DFT results

Compound & Space group & Case & Method & Remark & Result \\
\hline
NiSi(010) (clean surface, Pnma indexing, b = shortest axis) & - & surface Si atom (bonded to 4 Ni and Si, and to N of the adsorbate; 0.1 Å above the adsorbate-free surface's top heavy atom; one of 2 alike) beside intact adsorbed Hf(NMe2)4, at a coverage of 0.44/nm² & RPBE ΔSCF on r2SCAN+rVV10 geometries & its lab check passed, but had no case like this; the thin slab distorts; the surface is metastable, as it has a lower form; partly dissociated, with a bond stretched by over 18% & E$_B$(Si 2p3/2) (E$_F$ = 0, calibrated to one experimental line) 99.76 eV; E$_B$(Si 2p3/2) − E$_B$(substrate Si 2p3/2) 0.08 eV \\
zircon-type ZrSiO$_4$ & - & Be-for-Zr substitution (BeZr) & r2SCAN with HSE06 band edges + a polaron self-interaction correction & the host's gap may be too narrow; the carriers probably lie mostly on the host's atoms & E(-/2-) - E$_{VBM}$ 1.91 eV; E$_{CBM}$ - E(-/2-) 4.54 eV \\
additional C atom in a-Mo$_2$C & - & averaged over cells, excluding ZPE & PBEsol on rescaled r2SCAN geometries & not checked against measurements; a most stable site has a host atom moved to another place, and a lower one may have been missed; a learned potential made the glass & heat of solution per atom at the most favorable site, relative to diamond -0.39 eV \\
OH-terminated anatase TiO$_2$(001) (4.7 terminal OH nm⁻²) & - & Si atom (bonded to C and 3 Cl, and to O of the surface) of intact adsorbed Si(nPr)Cl3, at a coverage of 0.78/nm² & r2SCAN ΔSCF on r2SCAN+rVV10 geometries & not checked against measurements; the real surface's full reconstruction is left out & core-level Si 2p3/2 binding-energy shift (relative to Si bonded to C and 3 Cl in gaseous Si(nPr)Cl3) -1.04 eV; initial-state part of the Si 2p3/2 shift (relative to Si bonded to C and 3 Cl in gaseous Si(nPr)Cl3) 0.23 eV; final-state (screening) part of the Si 2p3/2 shift (relative to Si bonded to C and 3 Cl in gaseous Si(nPr)Cl3) -1.27 eV \\
amorphous In-Ga-Zn oxide (In:Ga:Zn = 2:1:2) & - & O atom (bonded to 3 In and 1 Zn; 3.07 Å from the defect) at interstitial H (charge -1; as a hydroxyl; nearest metals In at 2.6 Å, Zn at 2.6 Å, Zn at 2.6 Å, In at 2.7 Å and In at 2.8 Å) & LAK on r2SCAN geometries & such values missed their lab check; a learned potential made the glass; it may ionize in a larger cell; metals trap two of the electrons, and in HSE06 such forms are almost never as stable as charge +1 & ¹⁷O quadrupole coupling constant (C_Q) -2.44 MHz \\
4H-SiC & P63mc & vanadium (V, which isn't a vacancy) on Si's site next to interstitial C, 4H polytype, charge +2, Cs symmetry & RPBE at r2SCAN's lattice & further local modes may be missing & average distance between the defect C atom and 2 neighboring C atoms 1.458 Å \\
Al(N(CH3)2)2(dmap) adsorbed on Al-terminated NiAl(100) & - & dmap: 1-dimethylamino-2-propoxide & detailed balance with unit sticking on r2SCAN+rVV10//rev-vdW-DF2 & the same calculation in rev-vdW-DF2 missed its lab check on binding energies & log10 k$_{des}$(200 °C) in s⁻¹ -16.4; log10 k$_{des}$(300 °C) in s⁻¹ -10.0; log10 k$_{des}$(400 °C) in s⁻¹ -5.5 \\
MgO (magnesium oxide) & - & Rh-for-Mg substitution (RhMg), charge +2, spin 1/2, about D4h symmetry, nucleus: O with 6 Mg at 2.05 to 2.13 Å, 4.68 Å from the atom with the most spin, mean of 8 alike & r2SCAN on HSE06 geometries & in a test radical the isotropic part was over 25% off the all-electron value & a$_{iso}$(¹⁷O) -0.43 MHz; anisotropic part b of the ¹⁷O hyperfine interaction (A∥ = a$_{iso}$ + 2b) -0.53 MHz \\
aqueous Si–Ge hydrolysis (cluster: Si(GeH$_3$)$_2$(OH)-GeH$_3$, model for: SiGe, reagent: H2O, assisting species: NH$_3$) & - & direct reaction in 1 M etchant without forming an adduct, 3 extra explicit solvent waters & ωB97M-V/SMD//B3LYP-D4 & this method missed its lab check; the change with temperature is unreliable; ωB97M-V's barriers for Ge and SiGe are far above those from measured etch rates & Gibbs free energy of activation ΔG‡ at 80 °C for the greatest climb from the reactants or any previously reached minimum 67.2 kJ mol⁻¹; log10(k$_{Eyring}$/s⁻¹) per bond at 80 °C with 1 mol/L etchant 2.9 \\
bare h-La$_2$O$_3$(0001) & - & O atom (bonded to C, and to 2 La of the surface) of intact adsorbed HCOOH, at a coverage of 0.83/nm² & r2SCAN on r2SCAN+rVV10 geometries & at best metastable, as a reacted form is lower; a bond of the surface opens & net Bader charge of the oxygen atom in the ground state -1.31 e \\
an extra Mg atom in amorphous ZrSiO4 & - & charge +2, mean over cells & HSE06 on r2SCAN geometries & not checked against measurements; a learned potential made the glass & migration barrier over 10 Å from the lowest-energy site 1.91 eV \\
amorphous Al2O3 with 7.2 OH per nm² & - & C atom (bonded to 3 H and C) of intact adsorbed BuPO3H2, coverage 0.45 per nm² & r2SCAN on r2SCAN+rVV10 geometries & one small patch, and a learned potential made the glass; the surface is metastable, as it has a lower form & net Bader charge of the carbon atom in the ground state -0.03 e; QTAIM charge of C in the presence of the core hole, including the hole's charge -1.09 e; Bader electron gain ΔN of the adsorbate in response to core ionization (overestimates the transferred charge) 0.08 \\
a-In-Ga-O (cation ratio In:Ga = 3:1) & - & metal with a share of the trapped electrons at an O vacancy (charge 0) & HSE06 on r2SCAN geometries & such values missed their lab check, which had only other elements; a learned potential made the glass; most sites may ionize in a larger cell; some sites aren't minima in HSE06; some sites include a lasting rearrangement of the glass & site-averaged magnitude of C_Q for ¹¹⁵In coordinated to 5 O (14 sites) 209 MHz \\
HfN (hafnium nitride) & Fm$\bar{3}$m & $\mathrm{Br_{i}}$ migration, host N pushed off its site and replaced by Br in the relaxed initial state & r2SCAN+rVV10 on rescaled r2SCAN geometries & not checked against measurements; the small cell strains the interstitial, raising its energy; the small cell strains the saddle, raising its energy & migration barrier for 3D diffusion without ZPE correction 2.81 eV; energy barrier to diffusion in 3D with zero-point vibrational energy from r2SCAN 2.80 eV \\
MoOCl$_4$* dissociation to MoCl$_4$* + O* on NH/Mo(321) with 10.8 NH species/nm² & - & lateral cell area: 1.11 nm² & harmonic transition-state theory on RPBE//rev-vdW-DF2 & the layer rearranges into a higher form than its reference, and a lower one may exist; only an estimate, as no saddle converged; may be too fast, as any rise to the separated fragments isn't counted & common logarithm of the reaction probability per surface collision from the gas phase at 300 °C, layer blocking not included 0.0 \\
diffusion of Si atoms along the Σ5 (310) symmetric tilt grain boundary ([001] tilt axis) in bcc W & - & - & RPBE & the same calculation in r2SCAN missed its lab check & substitutional Si energy relative to the most stable Si site there 0.08 eV; relative energy of the Si interstitial or interstitialcy, referenced to the most stable Si state there 0.00 eV \\
a-Ga-Zn-O (cation ratio Ga:Zn = 1:5) & - & O atom (bonded to 1 Ga and 3 Zn; 3.96 Å from the defect) at an O vacancy (charge 0; the missing O was bonded to 1 Ga and 3 Zn; nearest metals Ga at 1.6 Å, Zn at 1.7 Å, Zn at 2.6 Å, Zn at 2.8 Å and Ga at 3.2 Å) & DFT-r2SCAN & not checked against measurements; a learned potential made the glass; with the core hole its sign may differ & initial-state contribution to the O 1s binding energy shift from the average over O atoms in the defect-free film 0.11 eV; initial-state oxygen 1s core-electron binding energy minus that of the same atom without the defect 0.24 eV \\
Si vacancy near the interface between SiO$_2$ and relaxed Si$_{0.75}$Ge$_{0.25}$(001) & - & in the Si$_{0.75}$Ge$_{0.25}$, 7.9 Å away from interface 1, site bonded to 1 germanium and 3 silicon atoms & DFT-r2SCAN & one site in one model; the same calculation in HSE06 missed its lab check & defect effective U parameter centered on charge state +1 0.30 eV \\
Ge(100)-(2×1) with Cl-saturated dimers (1 Cl on each dimer Ge) & - & recoil ejection of Ge from the surface, Ge launched straight out along the surface normal, E$_{recoil}$ = 10.42 eV, 4×Ge-Ge bonds, 3.28 Å under the highest atom, A = 1.28 nm², T = 0 K, one run & r2SCAN molecular dynamics & - & germanium height increase Δh at 9.99 fs 0.51 Å; germanium height increase Δh at 21.59 fs 1.05 Å; germanium height increase Δh at 34.85 fs 1.57 Å; germanium height increase Δh at 49.47 fs 2.08 Å; germanium height increase Δh at 65.48 fs 2.57 Å; germanium height increase Δh at 82.36 fs 3.05 Å \\
Co substituting for Si at the coincidence interface of C54 TiSi2(001) with two sheets of graphene & - & one solute atom per 0.59 nm², matched at 1:4 surface cells, rotated by 0.1°, graphene strained by -2.8% and -3.4%, with a the shortest axis and c the longest & r2SCAN+rVV10 & not checked against measurements; an idealized interface, with no sites tried inside the graphene; the fracture surfaces are metastable & free-surface segregation energy (substitutional, bulk TiSi$_2$ reference, solute on the TiSi$_2$ fracture face, negative = binding) -2.25 eV \\
HfZrO$_4$ (HZO) & Pc & Al–Ti complex (AlHf–TiHf), polar orthorhombic phase, Hf and Zr in alternate (001) planes, charge -2, spin 1/2, about C1 symmetry, nucleus: O with 1 Hf at 2.00 Å, 1 Zr at 2.10 Å and 1 Ti at 2.13 Å, 2.13 Å from the atom with the most spin & r2SCAN on HSE06 geometries & - & quadrupolar coupling constant χ of oxygen-17 1.61 MHz; Voronoi spin population of the atom 0.021 electrons \\
surface reaction CH$_3$NHCH_ads → CH$_3$NHC_ads + H_ads on CoSi$_2$(110), Co/Si termination & - & - & harmonic transition-state theory on rev-vdW-DF2 & this method missed its lab check on barriers & log10 of the forward rate coefficient in s⁻¹ at 200 °C 5.5; log10 of the forward rate coefficient in s⁻¹ at 300 °C 7.0; log10 of the forward rate coefficient in s⁻¹ at 400 °C 8.1; log10 of the site-normalized backward rate constant in s⁻¹ at unit coverages, 300 °C 9.1 \\
Mg-Si co-doped wurtzite AlN with 8.33% Mg and 8.33% Si on the cation sites & - & (0001) film with ε$_{xx}$ = ε$_{yy}$ = 0% in the film plane, one Al$_{40}$Mg$_4$Si$_4$N$_{48}$ SQS supercell, all dipoles reversed together via the layered hexagonal structure & r2SCAN+rVV10 & not checked against measurements & switching barrier E$_b$ 420.5 meV per formula unit; ΔE(reversed − initial), same dopant site occupancy 2.1 meV per formula unit; spontaneous polarisation along c, taken as half the switched charge 135.2 μC/cm² \\
the reaction Ru(dmbd)(CO)3* → Ru(CH3C(CH2)C(CH2)CH2)(CO)3* + H* on Ru(10-15) precovered with 5.9 NH per nm² & - & 1.69 nm² cell, dmbd: 2,3-dimethylbutadiene & rev-vdW-DF2 & this method missed its lab check on clean surfaces' barriers; the layer rearranges into a higher form than its reference, and a lower one may exist; an adsorbed state may be short-lived; the barrier may be far too high, as the path may not begin at the reactant's lowest pose; the search may have missed a lower arrangement of the layer; further bonds break past the saddle & transition-state energy relative to the adsorbed reactant 0.37 eV \\